DFT (PBEsol) run on KInTe2 [I4/mcm], (101) surface, 8.3 Å film finished: CBM depth below vacuum = 3.4 eV
RPBE run on ordered Sn₀.₅Si₀.₅O₂(110) slab [C222₁, #20], 5.1 Å thick film finished: CBM depth below vacuum = 5.2 eV
DFT (LDA) run on ordered Mg₀.₅Zn₀.₅O(010) slab [Pmc2₁, #26], 5.6 Å thick film finished: CBM depth below vacuum = 3.4 eV
DFT (PBE) run on AlGaCu₂O₄(001) slab [Pnnm, #58], 4.4 Å thick film finished: CBM depth below vacuum = 3.8 eV